scalar-relativistic MP2 gives a single gas-phase pair of neutral Ni and Cd atoms (lowest potential curve found, separated-atom asymptote set to zero) (remark: not checked against measurements) an interaction energy (1.8 Å apart) of 3.720 eV, an interaction energy (2 Å apart) of 0.893 eV, an interaction energy (2.2 Å apart) of -1.054 eV and an interaction energy (2.4 Å apart) of -0.492 eV.
PBEsol ΔSCF on r2SCAN+rVV10 geometries predicts that a C atom (bonded to 3 H and Si; one of 4 alike) of gaseous tetramethylsilane (SiMe4) (free molecule) has a core-level C 1s binding energy (from the vacuum level, calibrated to one measured line) of 289.80 eV and a core-level C 1s binding-energy shift (relative to C bonded to 4 H in gaseous CH4) of -1.04 eV.
scalar-relativistic LDA predicts that a single gas-phase pair of neutral S and Ru atoms (lowest potential curve found, separated-atom asymptote set to zero) (remark: not checked against measurements) has an interaction energy (2 Å apart) of -5.668 eV.
PBE0-D3(BJ)//ωB97X-D3(BJ) gives the gas-phase dissociative electron attachment e⁻ + Hf(CF3)(OMe)3 → Hf(CF3)(OMe)2 + OCH3⁻ (remark: not checked against measurements) a thermochemical threshold energy at 0 K of 3.87 eV.
r2SCAN+rVV10 gives perovskite SrTiO3 with 1 Mg for Ti and 2 Ta for Ti in 4 formula units (lowest arrangement found, stress-free, space group P-1) (remark: not checked against measurements; its symmetry isn't settled) a share of O in the valence band edge of 0.97, a share of Ti in the conduction band edge of 0.66 and a share of Ta in the conduction band edge of 0.29.
r2SCAN+rVV10 predicts that antipolar orthorhombic (Pbca) ZrO2 with Ge on 12.5% of the cation sites, with the dopants clustered on neighbouring sites (stress-free, Zr28Ge4O64 cell) has a volume per cation site of 33.06 Å³.
B2GP-PLYP-D3(BJ)//ωB97X-D3(BJ) predicts that the gas-phase electron-impact dissociative ionization Sn(CF<sub>3</sub>) + e⁻ → Sn⁺ + CF<sub>3</sub> + 2e⁻ (remark: not checked against measurements) has a thermochemical threshold energy at 0 K of 9.33 eV.
DFT-HSE06 predicts that interstitial B in monoclinic HfO2 (P21/c) (charge 0, spin 1/2, about C1 symmetry, nucleus: B with 2 O at 1.48 to 1.50 Å and 3 Hf at 2.36 to 2.74 Å, part of the defect and with the most spin) (remark: this charge is never the stable one) has a quadrupole coupling eQVzz/h of ¹¹B of -2.19 MHz, a field-gradient asymmetry η of 0.21, a net spin on the atom (in its Voronoi cell) of 0.415 electrons, a net s spin on the atom (in its PAW sphere) of 0.026 electrons and a net p spin on the atom (in its PAW sphere) of 0.189 electrons.
DFT-r2SCAN predicts that an ordered alloy with Sn substituting for 1 of 32 Si atoms in Si (elemental silicon) (Fd-3m) (neutral Si<sub>31</sub>Sn supercell, space group I-43m, (111)[11-2] shear, all other stress components relaxed) (remark: on a k-mesh that may miss the band edges) has a calculated band gap (from the highest filled to the lowest empty level, so zero if the guest adds carriers, at 0% shear strain) of 0.75 eV, a calculated band gap (from the highest filled to the lowest empty level, so zero if the guest adds carriers, at 1.4% shear strain) of 0.62 eV, a calculated band gap (from the highest filled to the lowest empty level, so zero if the guest adds carriers, at 3.5% shear strain) of 0.42 eV, a calculated band gap (from the highest filled to the lowest empty level, so zero if the guest adds carriers, at 7% shear strain) of 0.09 eV, a calculated band gap (from the highest filled to the lowest empty level, so zero if the guest adds carriers, at 10.5% shear strain) of 0.00 eV and a calculated band gap (from the highest filled to the lowest empty level, so zero if the guest adds carriers, at 14% shear strain) of 0.00 eV.
DFT-HSE06 gives the Vac<sub>Si</sub>–Ge<sub>Si</sub> center in β-trisilicon tetranitride (charge -1, spin 1/2, about C1 symmetry, nucleus: N with 1 N at 1.48 Å, 1 Si at 1.76 Å and 1 Ge at 1.80 Å, part of the defect, 4.04 Å from the atom with the most spin) a principal ¹⁴N hyperfine value (smallest in size) of -0.05 MHz, a principal ¹⁴N hyperfine value (middle in size) of -0.30 MHz, a principal ¹⁴N hyperfine value (largest in size) of -0.32 MHz and a core-polarization part of the isotropic ¹⁴N hyperfine coupling of 0.01 MHz.
HSE06 (partly with r2SCAN force constants) + T-matrix and Boltzmann transport predicts that Fe<sub>Si</sub> in 4H-carborundum (4H, hexagonal silicon site, neutral charge state, defect density 1e20 cm⁻³) (remark: the same calculation in r2SCAN missed its lab check; from a small supercell, whose images affect the defect strongly) has a mean phonon-defect scattering rate from the force-constant change alone (2 THz) of 0.038 ns⁻¹, a mean phonon-defect scattering rate from the force-constant change alone (3 THz) of 0.19 ns⁻¹, a mean phonon-defect scattering rate from the force-constant change alone (4 THz) of 0.60 ns⁻¹, a mean phonon-defect scattering rate from the force-constant change alone (6 THz) of 3.0 ns⁻¹, a mean phonon-defect scattering rate from the force-constant change alone (8 THz) of 15 ns⁻¹ and a mean phonon-defect scattering rate from the force-constant change alone (12 THz) of 26 ns⁻¹.
ωB97M-V/SMD//B3LYP-D4 with 12 explicit outer waters and a learned potential's vibrations gives the aqueous conversion of [As(C3H2O4)(OH)4]⁻ (trigonal bipyramidal, singlet, ligand bound by 1 carboxyl O) to [As(C3H3O4)(OH)5]⁻ (octahedral, singlet, ligand bound by 1 carboxyl O, protonated at carboxyl O) (balanced by liquid water; ligand, in any protonation state: malonate) (remark: not checked against measurements; unsure by about 10 kJ/mol) a standard Gibbs energy change at 25 °C of 19.0 kJ/mol.
PBE0-D3(BJ)//ωB97X-D3(BJ) predicts that the gas-phase dissociative electron attachment e⁻ + SeH(OMe) → Se(OMe)⁻ + H (remark: not checked against measurements) has a thermochemical threshold energy at 0 K of 1.11 eV.
RPBE on rescaled r2SCAN geometries predicts that neutral Vac<sub>Ti</sub> in hexagonal AlTi<sub>2</sub>C (P6<sub>3</sub>/mmc) (reconstructed defect, one aluminum atom vacating its site to become an antisite on the titanium sublattice, elemental reference state for the missing Ti) (remark: not checked against measurements) has a formation energy of 4.20 eV.
ωB97M-V//ωB97X-D3(BJ) predicts that the gas-phase dissociative electron attachment e⁻ + SnCl3(NMe2) → SnCl2(NMe2) + Cl⁻ (remark: not checked against measurements) has a thermochemical threshold energy at 0 K of -0.29 eV.
ωB97M-V/SMD//B3LYP-D4 predicts that the aqueous-phase oxidation of Si(GeH<sub>3</sub>)<sub>2</sub>F-GeH<sub>3</sub> (a cluster representing SiGe) at the Si-Ge bond by the HO<sub>2</sub>⁻ ion (stepwise oxidation mechanism, 3 additional explicit waters, etchant concentration 1 mol/L) (remark: this method missed its lab check; no saddle was found, so a constrained structure stands in for it) has an electronic energy of the first transition state relative to the separated reactants (Si-O forms) of -28.3 kJ/mol.
r2SCAN+rVV10 with HSE06 band edges predicts that B<sub>O</sub> in alpha-tin(II) oxide (P4/nmm) (best-case growth conditions for incorporation, μ_B = -2.13 eV and μ_O = -2.93 eV with the elemental standard states as zero) (remark: an unsure finite-size correction; not checked against measurements) has a formation energy with Fermi level at valence band top (charge +2) of 5.44 eV and a formation energy with Fermi level in mid gap of 5.71 eV.
transition-state theory on rev-vdW-DF2//r2SCAN+rVV10 gives the reaction Hf(NMe2)4 → Hf(NMe2)3* + NMe2* (Hf(NMe2)4 = tetrakis(dimethylamido)hafnium) at a full inhibitor layer of bis(dimethylamino)dimethylsilane (bound by SiMe2(NMe2)2 → SiC4H12N* + C2H6N*; 1.3 per nm²) on bare (110) face of tungsten (10 Pa gas pressure, 1.48 nm² cell) (remark: not checked against measurements; an unconfirmed saddle; the inhibitors move aside, over an unknown barrier; the product can fall back, so it assumes a further step that takes 1 s; with estimated vibrations) a log10 of the net rate per site in s⁻¹, ignoring competing reactions (150 °C) of -32.5, a log10 of the net rate per site in s⁻¹, ignoring competing reactions (250 °C) of -30.1 and a log10 of the net rate per site in s⁻¹, ignoring competing reactions (350 °C) of -28.4.
ωB97M-V//ωB97X-D3(BJ) predicts that the gas-phase ion-pair formation e⁻ + S(OMe)2 → S(OMe)⁻ + OCH3⁺ (rearranged) + e⁻ (remark: not checked against measurements) has a thermochemical threshold energy at 0 K of 8.22 eV.
rev-vdW-DF2 predicts that loss of one H atom from adsorbed NH<sub>3</sub> to the surface, forming NH<sub>2</sub>* and H*, on Si-terminated NbSi<sub>2</sub>(10-12) (remark: this method missed its lab check) has an activation barrier from the adsorbed reactant of 1.00 eV and an energy of the transition state relative to the gas-phase reactant of 0.10 eV.
DFT (LDA) predicts that wurtzite GaN co-doped with Ca (8.33% of cation sites) and Zr (8.33% of cation sites) (stress-free, Ga<sub>40</sub>Ca<sub>4</sub>Zr<sub>4</sub>N<sub>48</sub> SQS supercell, one configuration, monodomain) (remark: not checked against measurements) has an elastic constant C11 of 298 GPa, an elastic constant C12 of 137 GPa, an elastic constant C13 of 113 GPa, an elastic constant C33 of 297 GPa and an elastic constant C44 of 77 GPa.
DD-RSH-CAM gives Mg<sub>i</sub> in B-ditantalum pentoxide (C2/c) a distance from the Mg atom to its nearest neighbour, O (charge +2) of 1.94 Å and a distance from the Mg atom to its nearest neighbour, O (charge +1) of 1.94 Å.
LAK on r2SCAN geometries gives an O atom (bonded to 1 In and 2 Ga at 1.83 to 2.08 Å) in non-crystalline In–Ga–Zn oxide with [In]:[Ga]:[Zn] = 3:2:1 (defect-free, melt-quenched sample 2) (remark: such values missed their lab check; a learned potential made the glass) a quadrupole coupling C_Q of ¹⁷O of 4.70 MHz.
PBE0-D3(BJ)//ωB97X-D3(BJ) gives the gas-phase ion-pair formation e⁻ + TaCl4(OPh) → TaCl3(OPh)⁺ + Cl⁻ + e⁻ (remark: not checked against measurements) a thermochemical threshold energy at 0 K of 6.76 eV.